When the band of the wag of SiH2 bonded to C and Si (mixed with the rock of CH3 bonded to Si; one mode per cell) at the reacting site after the step SiH3CH3(g) → SiH2CH3* + H* (at the two atoms of one dimer (bare Si and bare Si)) on clean Si(001)-2×1 (2.4 nm² cell) is calculated with r²SCAN+rVV10 (remark: the product may have lower forms), the relative contribution of the named vibration to the band is 44 %. When the band of the symmetric Si-C stretch of CH3 bonded to Si (mixed with the motion of the slab's own bonds; one mode per cell) at the reacting site before the step O-H* + O-SiMe2(NMe2)* → (O)2SiMe2* + HNMe2 (earlier: SiMe2(NMe2)2 binds at O-H and loses NMe2 as HNMe2) on a-SiO<sub>2</sub> (4.1 OH/nm²) (lateral cell size 1.5 nm²) is calculated with r²SCAN+rVV10 (remark: one small patch, and a learned potential made the glass; less sure, as it couples to atoms that were held), the relative contribution of the named vibration to the band is 33 %.